First-principles data

With r2SCAN, we obtain for Cu3Ir [No. 194] a lattice constant a of 5.189 Å, a lattice constant c of 4.204 Å, a density of 12.97 g/cm³, a mean distance to the nearest neighbour of 2.575 Å and a shortest distance between two atoms of 2.570 Å. Calculations on CuAgAsO4 [No. 82] with r2SCAN yield a lattice constant a of 5.667 Å, a lattice constant c of 5.892 Å, a density of 5.447 g/cm³, a mean distance to the nearest neighbour of 1.832 Å and a mean distance from Cu to its 4 nearest neighbours of 1.948 Å. Calculations on Sn8AgCuPd4 [No. 12] with PET-OMAD-S (machine-learned potential) yield a volume of 21 Å³/atom. Calculations on the (001) surface of HfZrCuSi4 [Cmcm] (7.3 Å film) with PBEsol yield a surface energy of 2.0 J/m2.